* AgSSeY (#156): HSE theoretical energy gap 2.65 eV